Calculated properties

| crystal | space group | method | formation energy from the elements [eV atom⁻¹] |
|---|---|---|---|
| Ir2AuZn4 | Cmmm | DFT (r2SCAN) | -0.28 |
| BaSnP2 | C2/c | r²SCAN+rVV10 | -0.75 |
| Ir4Si5 | P21/m | DFT (r2SCAN) | -0.72 |
| Zr2Pt5Si3 | Cmc21 | DFT (r2SCAN) | -1.00 |